Calculated properties

* Hf2NbC3 (001) surface (space group I4/mmm, tetragonal), slab thickness = 20.4 Å: DFT-r2SCAN WF 3.5 eV
* ThAsS (space group P4/nmm), (100) surface, 6.0 Å film: DFT-r2SCAN WF 3.4 eV
* Ti3GaN (100) surface (space group P4/mbm, tetragonal), slab thickness = 8.5 Å: DFT-HSE06 WF 2.6 eV
* MgPt2Ni (space group I4/mmm), (100) surface, 7.8 Å film: DFT-PBEsol WF 4.7 eV